First-principles data

tetragonal SrTi$_2$GeO$_6$ [P4/mmm] by LDA (remark: doubtful) -> directional harmonic mean hole mass ⟨1/m$_h$*⟩⁻¹ 1.266 m_0
orthorhombic Ti$_2$SnSiO$_8$ [Pmmm], at a pressure of 4 GPa by r²SCAN -> distance from O to its farthest first-shell neighbor 2.063 angstrom, ΔV/V -1.613 %
tetragonal NaLaHf$_2$O$_6$ [P4/mmm], at a pressure of 6 GPa by GGA-PBE -> a 4.034 angstrom, c lattice constant 8.212 angstrom, calculated density 7.640 g/cm3, mean nearest-neighbor separation 2.184 angstrom, smallest first-neighbour distance of hafnium 2.013 angstrom, distance from Hf to its farthest first-shell neighbor 2.093 angstrom
Bi2FeNiO6 [R3] by SevenNet-l3i5 (machine-learned potential) -> bulk elastic modulus 65 GPa
monoclinic Sn$_2$PtS$_3$Se$_3$ [Cm], +2.4% (001) biaxial strain by optB88-vdW -> strain energy per atom 10.27 meV per atom, average in-plane normal stress (+ tensile, − compressive) 2.812 GPa
cubic ZrCuHg$_2$ [F$\bar{4}$3m], +2% (001) biaxial strain by GGA-PBEsol (remark: doubtful) -> average in-plane normal stress (+ tensile, − compressive) 1.481 GPa
rhombohedral NiHfO$_3$ [R$\bar{3}$] by GGA-PBEsol (remark: doubtful: it includes the strain energy of another functional's geometry) -> formation enthalpy -2.23 eV atom⁻¹
Ti2C [Fd-3m] by GGA-PBE -> density of states within about 0.4 eV of the Fermi energy 0.544 states/eV per atom, Hill-averaged shear modulus G$_H$ 79.50 GPa, modulus of elasticity (Hill average) 200.7 GPa, elastic stiffness constant C$_{11}$ 201.4 GPa, elastic stiffness constant C$_{12}$ 110.2 GPa, elastic stiffness constant C$_{44}$ 115.3 GPa
WMn [R-3m] by r²SCAN (remark: not the ground state) -> net spin moment 1.19 μ_B/atom
rhombohedral B$_6$P [R$\bar{3}$m], under uniaxial strain of +1% in the [0001] direction by GGA-PBE -> theoretical minimum vertical band gap 2.533 eV
rhombohedral VAlCSi [R3m] by GGA-PBE -> density of states within about 0.2 eV of the Fermi energy 0.408 states/eV per atom, mean Fermi velocity ⟨v$_F$⟩ 4.066 10⁵ m/s
Zn3Ge3P4F4 [Imm2] by r²SCAN -> theoretical bandgap energy 0.00 eV
Ta3CN2 [Imm2] by GGA-PBE -> density of states within about 0.4 eV of the Fermi energy 0.230 states/eV per atom
SnSTe, atomically thin sheet by GGA-PBE -> a 3.897 angstrom, b 6.745 angstrom, mean nearest-neighbor separation 2.730 angstrom, thickness t measured between outermost atomic centres 10.53 angstrom, smallest first-neighbour distance of tin 2.608 angstrom, distance from Sn to its farthest first-shell neighbor 2.953 angstrom
tetragonal Sc$_2$O$_2$Se [I4/mmm], at a pressure of 9 GPa by GGA-PBEsol -> ΔV/V -7.123 %
FeTa2O6 [P42/mnm] by GGA-PBE -> theoretical bandgap energy 0.17 eV
hexagonal Eu$_3$Y$_2$Bi$_3$ [P6$_3$/mcm] by PBE+U -> net spin moment 2.92 μ_B/atom
monoclinic HfSn$_3$O$_8$ [P2/m], keeping the HfTi$_3$O$_8$ lattice by GGA-PBEsol -> mean nearest-neighbor separation 2.005 angstrom, average Sn-site bond length (6 nearest neighbors) 2.006 angstrom
trigonal HfPtS$_2$Se$_2$ [P$\bar{3}$m1] by PBE+D3(BJ) -> calculated density 7.959 g/cm3, mean nearest-neighbor separation 2.527 angstrom, a 3.626 angstrom, c lattice constant 10.91 angstrom, average Hf-site bond length (6 nearest neighbors) 2.650 angstrom
rhombohedral CrFe$_3$O$_6$ [R3] by rSCAN -> largest on-site spin moment 3.950 Bohr magnetons
orthorhombic Hf$_3$ZrC$_3$N [Pmmm] by MACE-MPA-0 (machine-learned potential) -> lowest zone-center optical phonon frequency (negative if imaginary) 111.5 cm⁻¹
monoclinic Ir$_3$Te$_5$Se [Cm], +1.6% (010) biaxial strain by GGA-PBE -> distance from Ir to its farthest first-shell neighbor 2.772 angstrom, (010) out-of-plane strain -1.000 %
Ni3Ag3Al2 [R3m], at 20 GPa by GGA-PBEsol -> density of states within about 0.2 eV of the Fermi energy 0.469 states/eV per atom
rhombohedral Sc$_4$C$_2$Ge [R3m] by r2SCAN+rVV10 -> density of states within about 0.2 eV of the Fermi energy 0.422 states/eV per atom
Ta2Nb2C2TeS [Pmm2], +1% uniaxial strain along [010] by GGA-PBE -> distance from C to its farthest first-shell neighbor 2.382 angstrom, mean ε$_{trans}$ -0.328 %
WMoSe$_4$, atomically thin sheet, in-plane uniaxial ε = +0.75%, ⊥ shortest lattice translation by GGA-PBE (remark: without LO-TO splitting) -> maximum zone-center phonon frequency (no LO-TO splitting) 332 cm⁻¹
vacancy-ordered double perovskite Rb$_2$SnBr$_6$ [Fm$\bar{3}$m], keeping the Rb$_2$SnCl$_6$ lattice by HSE06@PBE -> theoretical bandgap energy 1.93 eV
ThCr2Si2-type BaNi$_2$As$_2$ by GGA-PBE -> density of states within about 0.2 eV of the Fermi energy 0.784 states/eV per atom
CaCuH3 [Pm-3m] by GGA-PBEsol -> calculated density 3.921 g/cm3, mean nearest-neighbor separation 1.928 angstrom, a 3.561 angstrom, average Cu-site bond length (6 nearest neighbors) 1.781 angstrom
tetragonal RuNiCuAl [P4mm], under uniaxial strain of +2% in the [001] direction by GGA-PBE -> density of states within about 0.2 eV of the Fermi energy 0.968 states/eV per atom, mean Fermi velocity ⟨v$_F$⟩ 2.648 10⁵ m/s
Ca3AsF3 [Pm-3m] by GGA-PBEsol -> bulk elastic modulus 47 GPa
HfTe$_2$, atomically thin sheet by GGA-PBE (remark: without LO-TO splitting) -> maximum zone-center phonon frequency (no LO-TO splitting) 176 cm⁻¹